Computed values

orthorhombic ordered Ge0.5Si0.5O2 (space group Cmmm, orthorhombic), (001)-plane biaxial strain: -0.8%
functional: rigid-ion Morse (force field)
frequency of the lowest Γ-point optical mode (negative values denote imaginary frequencies): 178.6 cm⁻¹

tetragonal GaAl2 (space group I4/mmm, tetragonal), at p = 5 GPa
functional: GGA-PBEsol
frequency of the lowest Γ-point optical mode (negative values denote imaginary frequencies): 106.3 cm⁻¹

tetragonal ordered InTe0.5Se0.25S0.25 (space group I-4m2, tetragonal)
functional: PET-MAD-S 1.6 (machine-learned potential)
frequency of the lowest Γ-point optical mode (negative values denote imaginary frequencies): -67.72 cm⁻¹

rhombohedral Li2NbPO6 (space group R3, rhombohedral)
functional: SevenNet-0 (machine-learned potential)
frequency of the lowest Γ-point optical mode (negative values denote imaginary frequencies): 55.71 cm⁻¹

Ta2MoSi6 (space group C222)
functional: PET-OMAD-S (machine-learned potential)
frequency of the lowest Γ-point optical mode (negative values denote imaginary frequencies): 129.3 cm⁻¹

2H-metallic silver
functional: GFN1-xTB (tight binding)
frequency of the lowest Γ-point optical mode (negative values denote imaginary frequencies): 66.62 cm⁻¹

In2ClBr (space group R-3m)
functional: PET-OMat-S (machine-learned potential)
frequency of the lowest Γ-point optical mode (negative values denote imaginary frequencies): 30.51 cm⁻¹

monoclinic GeHf5N8 (space group Pm, monoclinic)
functional: PET-OMAD-S+D3(BJ) (machine-learned potential)
frequency of the lowest Γ-point optical mode (negative values denote imaginary frequencies): 70.36 cm⁻¹

AuIn (space group P4/mmm)
functional: r²SCAN
frequency of the lowest Γ-point optical mode (negative values denote imaginary frequencies): 48.82 cm⁻¹

cubic Mg3SbH3 (space group Pm-3m, cubic)
functional: GGA-PBEsol
frequency of the lowest Γ-point optical mode (negative values denote imaginary frequencies): -408.9 cm⁻¹
average high-frequency dielectric constant: 7.052
directionally averaged long-wavelength refractive index: 2.655
refractive index difference ne − no: 0.000

CsCdAs3O6 (space group R3)
functional: MACE-MPA-0+D3(BJ) (machine-learned potential)
frequency of the lowest Γ-point optical mode (negative values denote imaginary frequencies): 50.34 cm⁻¹

Ca3F2Br4 (space group I4/mmm)
functional: PET-MAD-S 1.6 (machine-learned potential)
frequency of the lowest Γ-point optical mode (negative values denote imaginary frequencies): -27.57 cm⁻¹

monoclinic HfCo2NiSi4 (space group Pm, monoclinic)
functional: SevenNet-0 (machine-learned potential)
frequency of the lowest Γ-point optical mode (negative values denote imaginary frequencies): 85.48 cm⁻¹

ordered W0.5Mo0.5Se2, sheet
functional: Stillinger-Weber (force field)
frequency of the lowest Γ-point optical mode (negative values denote imaginary frequencies): 121.6 cm⁻¹

rhombohedral HgSnCO (space group R3m, rhombohedral)
functional: MACE-MPA-0 (machine-learned potential)
frequency of the lowest Γ-point optical mode (negative values denote imaginary frequencies): 38.70 cm⁻¹

trigonal Pb2GeS3 (space group P-3m1, trigonal)
functional: SevenNet-l3i5 (machine-learned potential)
frequency of the lowest Γ-point optical mode (negative values denote imaginary frequencies): -74.38 cm⁻¹

cubic dipotassium sulfide (space group Fm-3m, cubic)
functional: GGA-PBE
frequency of the lowest Γ-point optical mode (negative values denote imaginary frequencies): 125.6 cm⁻¹
average high-frequency dielectric constant: 3.098

2H-YCuO2 (space group P63/mmc), at 12 GPa
functional: GGA-PBE
frequency of the lowest Γ-point optical mode (negative values denote imaginary frequencies): 14.68 cm⁻¹
average high-frequency dielectric constant: 5.061

orthorhombic ordered AlP0.5As0.25Sb0.25 (space group Amm2, orthorhombic)
functional: PET-OMat-S (machine-learned potential)
frequency of the lowest Γ-point optical mode (negative values denote imaginary frequencies): 52.78 cm⁻¹

carbon, sheet, uniaxial ΔL/L0 = +2% along the in-plane direction orthogonal to a shortest lattice vector
functional: GFN1-xTB (tight binding)
frequency of the lowest Γ-point optical mode (negative values denote imaginary frequencies): 775.3 cm⁻¹

trigonal InBN2 (space group P3m1, trigonal)
functional: LAK
frequency of the lowest Γ-point optical mode (negative values denote imaginary frequencies): 48.15 cm⁻¹

trigonal ordered CuIn0.5Ga0.5O2 (space group P-3m1, trigonal), under uniaxial strain of +1.2% in the [1-100] direction
functional: MACE-MPA-0 (machine-learned potential)
frequency of the lowest Γ-point optical mode (negative values denote imaginary frequencies): 42.35 cm⁻¹

tetragonal YHF2 (space group P4/mmm, tetragonal)
functional: SevenNet-l3i5 (machine-learned potential)
frequency of the lowest Γ-point optical mode (negative values denote imaginary frequencies): 64.57 cm⁻¹

collapsed tetragonal CaFe2As2 (space group I4/mmm), -1.6% biaxial strain in the (110) plane
functional: GGA-PBEsol
frequency of the lowest Γ-point optical mode (negative values denote imaginary frequencies): 158.9 cm⁻¹

cubic Sr2TiGeO6 (space group Fm-3m, cubic)
functional: r²SCAN
frequency of the lowest Γ-point optical mode (negative values denote imaginary frequencies): 80.29 cm⁻¹

hexagonal Ru2Co3Al5 (space group P-6m2, hexagonal)
functional: SevenNet-0 (machine-learned potential)
frequency of the lowest Γ-point optical mode (negative values denote imaginary frequencies): 36.47 cm⁻¹

CdZnSe2 (space group P3m1)
functional: GGA-PBEsol
frequency of the lowest Γ-point optical mode (negative values denote imaginary frequencies): 39.32 cm⁻¹

Cd3PSb (space group Cmme)
functional: PET-OMat-S (machine-learned potential)
frequency of the lowest Γ-point optical mode (negative values denote imaginary frequencies): -50.65 cm⁻¹

Al3SbAs2 (space group P3m1), on the lattice of Ga3SbAs2
functional: PET-OMAD-S (machine-learned potential)
frequency of the lowest Γ-point optical mode (negative values denote imaginary frequencies): 51.33 cm⁻¹

zinc-blende gallium(III) antimonide, (001) in-plane biaxial strain of +3%, no out-of-plane cell relaxation
functional: SevenNet-0 (machine-learned potential)
frequency of the lowest Γ-point optical mode (negative values denote imaginary frequencies): 164.6 cm⁻¹

monoclinic CuAlW2O8 (space group P2, monoclinic)
functional: MACE-MPA-0 (machine-learned potential)
frequency of the lowest Γ-point optical mode (negative values denote imaginary frequencies): 92.67 cm⁻¹

rhombohedral Sc3AlO6 (space group R3, rhombohedral)
functional: SevenNet-0 (machine-learned potential)
frequency of the lowest Γ-point optical mode (negative values denote imaginary frequencies): 203.9 cm⁻¹